Simulation summary

With r2SCAN, we obtain for Y2Sc4Si6O21 (C2/m) (temperature: 1000, phases: crystal) an AIMD crystal volume at 1000 K of 12.16 Å^3/atom.